According to BLYP, Rb3NaAu2BiSb (Pm, #6) (remark: doubtful: it includes the strain energy of another functional's geometry) has an energy of mixing from Rb3NaAu2Sb2 and Rb3NaAu2Bi2 in the Pm structure of 4.232 meV/atom. According to HSE12s, the (100) surface of Al2MoO6 (P42/mnm) (9.0 Å film) has an electron affinity of 6.61 eV. According to r²SCAN, a neutral C vacancy (next to 2 Nb, 1 Ti and 3 W) in TiNb2WC2 (Pm) (24-atom cell) has a mean outward shift of the defect site's first shell of neighbours of -0.029 Å and a largest shift of a host atom of 0.133 Å. At the PBEsol level, Ba2SrInGaSn2 (P1, #1) shows a volume of 34.1 Å³/atom. According to HSE06, Ca4In3 (10-10) (R-3, #148) (8.3 Å film) (remark: doubtful: it includes the strain energy of another functional's geometry) has a surface energy of 0.65 J/m2. At the PBEsol level, K2CdGeS4 (I-42m, #121) shows a hole mass (harmonic mean over directions) of 0.852 m_e. Experiment gives undoped ZnS (sphalerite, F-43m) a band gap of 3.6 eV. According to CAM-B3LYP, a tantalum substitutional on zinc (Ta_Zn) in zinc-blende ZnS (1 in 27) (remark: doubtful: the k-mesh, or the interpolation on it, may be too coarse) has a calculated widest gap near the Fermi level of 2.668 eV, a net spin moment of the cell of 3 μB and a largest spin moment on one atom of 1.332 μB. At the BEEF-vdW level, a mercury substitutional on indium (Hg_In) in RhCu2In (P4/mmm, #123) (1 in 8) shows a density of states within about 0.4 eV of the Fermi level of 0.289 states/eV per atom. According to r²SCAN+D3(BJ), Mg2SeI2 (P-3m1) has a calculated smallest direct gap of 3.648 eV. According to vdW-DF-C09, the (11-20) surface of Ru2IrCo4 (R3m) (3.9 Å film) has a magnetic moment of 0.90 μB/atom. According to LDA, CoNi4 (001) (I4/m, #87) (6.9 Å film) has a magnetic moment of 0.89 μB/atom. At the AM05 level, a bismuth substitutional on selenium (Bi_Se) in AgIn2PSe2 (I-4m2, #119) (1 in 10) shows a net spin moment of the cell of 0.926 μB and a largest spin moment on one atom of 0.310 μB. At the PBEsol level, a copper substitutional on nickel (Cu_Ni) (next to 1 La, 4 Ni, 3 Sn and 3 Y) in LaYNi4Sn2 (P-6m2, #187) (1 in 16) shows a density of states within about 0.4 eV of the Fermi level of 0.695 states/eV per atom. At the r²SCAN level, an arsenic substitutional on bismuth (As_Bi) in YbAgBi (P6_3mc, #186) (1 in 12) shows a lattice constant a of 4.808 Å, a lattice constant c of 7.702 Å, a mean distance from the doped site to its 10 nearest neighbours of 3.117 Å and a change in volume per atom of -1.395 %. At the PBEsol level, TaMnCo2 (Fm-3m, #225) shows a bulk modulus of 219 GPa. At the r²SCAN+rVV10 level, a neutral vacancy on the molybdenum sublattice (V_Mo) (site 3 of 3) in Ta6Mo5Co (Immm, #71) (24-atom cell, from the pure elements) shows a formation energy of 3.06 eV.